Ta2Ni3Ge (P63/mmc), (10-10) surface, 12.6 Å film | DFT (PBEsol) | electronic density of states near the Fermi level (within about 0.2 eV): 1.421 states/eV per atom
PtPdSi2 (Pmc21), (010) surface, 12.0 Å film | DFT-LDA | electronic density of states near the Fermi level (within about 0.2 eV): 0.475 states/eV per atom
MgSc₂Au (P4/mmm, no. 123), Mn substitutional on Mg, 1-in-8 replacement | r2SCAN meta-GGA | electronic density of states near the Fermi level (within about 0.4 eV): 0.576 states/eV per atom
Pt₅Sn(100) surface (C2/m, no. 12), film thickness 16.7 Å | MACE-MPA-0 (machine-learned potential) | surface energy per unit area: 1.64 J/m^2
ScPdAg (I4mm, no. 107), Co substitutional on Pd, 1-in-9 replacement | r2SCAN+rVV10 (remark: doubtful: it includes the strain energy of another functional's geometry) | energy of substitution: 1.57 eV
Sc₂ZnAl₃(101̄0) surface (P6₃/mmc, no. 194), film thickness 13.8 Å | r2SCAN+rVV10 | work function: 3.71 eV
MgZn2O3 (C2221), (110) surface, 8.6 Å film | DFT (PBEsol) | E_vac − E_CBM: 4.76 eV
Ag2GeS3 (P21/c), (010) surface, 9.7 Å film | r2SCAN meta-GGA | VBM depth below vacuum: 6.00 eV
CaY2Se4 (P2/m), As substituting for Se (4-fold site), 1 in 16 | GW (G0W0 from r2SCAN) | calculated largest gap near E_F: 1.224 eV | calculated energy separation between the highest filled and lowest empty states: 1.224 eV
Pt₄S₃Se₄Te (Cm, no. 8), neutral Se antisite on the S site (site 1 of 3), 24-atom host supercell | r2SCAN+rVV10 | calculated energy separation between the highest filled and lowest empty states: 0.000 eV
CaPt₂ZnSi (P4/nmm, no. 129), neutral native Zn interstitial, 30-atom host supercell | SOGGA | electronic density of states near the Fermi level (within about 0.4 eV): 0.410 states/eV per atom
ScAu₃O₆ (P1̄, no. 2) | r2SCAN meta-GGA | lattice parameter along the a axis: 4.367 Å | b-axis lattice constant: 5.727 Å | length of lattice vector c: 5.833 Å
Ge₁₁Si (P31m, no. 157), neutral vacancy on the Ge sublattice (site 2 of 5), Ge-rich environment, 72 atoms per supercell | HSE06 hybrid DFT (remark: doubtful: it includes the strain energy of another functional's geometry) | formation enthalpy: 2.94 eV
CaAu₄Cd₂ (I4/mmm, no. 139) | HSE12 | electronic density of states near the Fermi level (within about 0.2 eV): 0.226 states/eV per atom
ZrPtSe₂Te₂ (P3̄m1, no. 164), neutral vacancy on the Te sublattice, 24-atom host supercell | HISS | electronic density of states near the Fermi level (within about 0.4 eV): 0.252 states/eV per atom
Ti₂PtSi₂ (P4/mbm, no. 127), neutral Ti antisite on the Pt site, relative to the pure elements, supercell of 30 atoms | HSE06 hybrid DFT (remark: doubtful: it includes the strain energy of another functional's geometry) | formation enthalpy: 1.37 eV
TaCuZn₂, (110)-oriented film, around 8 Å in thickness | HSE06 hybrid DFT | calculated band-gap energy: 0.00 eV
Cd₃Zn₂S₂Se₃ (R3m, no. 160) | Stillinger-Weber (force field) | wavenumber of the lowest-lying optical phonon at the Brillouin zone centre (negative if imaginary): 42.31 cm^-1
AgAl (Fd-3m), (001) surface, 6.0 Å film | MS-PBEl (remark: doubtful) | work function: 4.26 eV
Ba₄LiCu₂AgAs₄ (Cm, no. 8) | PET-MAD-S 1.6 (machine-learned potential) | V/N: 30.4 Å^3/atom
ordered IrIn₀.₂Ga₀.₈ (P4/mmm, no. 123) | DFT (PBEsol) (remark: without LO-TO splitting) | maximum zone-center phonon frequency (no LO-TO splitting): 260 cm^-1
Zr₂N₂Te (P3̄m1, no. 164), Nb substitutional on Zr, 1-in-12 replacement | DFT (PBEsol) | energy of substitution: 1.86 eV
Fe₅Pt₂Pd₂Ni (P4mm, no. 99) | r2SCAN meta-GGA | shear sound speed (polycrystalline): 2.524 km s⁻¹ | θ_D^el: 355.5 K
SnPtTe₃S (P1, no. 1) | rev-vdW-DF2 | mass per unit volume: 7.473 g cm⁻³ | avg. NN distance r_NN: 2.615 Å | lattice parameter along the a axis: 6.334 Å | b-axis lattice constant: 7.913 Å | length of lattice vector c: 7.940 Å | mean Te–neighbor distance (3 nearest neighbors): 2.832 Å